DFT results

SiH$_3$(NiPr$_2$) on fluorinated alpha-Al$_2$O$_3$(0001) with 15.3 bridge-bonded F per nm², molecular adsorption, coverage 0.73 nm⁻² | r2SCAN+rVV10 | shortest adsorbate-surface H(ads)···F(surf) contact (non-bonded): 2.53 Å